Calculated properties

At the RPBE level, regular Si-O bond near the a-La2O3/a-SiO2 interface (2.7 Å into the amorphous SiO2 from interface 1, total charge 0, reaction: Si-O + HCl → Si-Cl + H-O) (remark: one path at one site in one model; not checked against measurements) shows an initial-state energy on the reaction path, measured from the bare neutral site and isolated HCl of 0.21 eV, an energy of the transition state with respect to the neutral site plus free HCl of 3.44 eV and a final-state energy relative to the isolated neutral site and gas-phase HCl of -0.28 eV.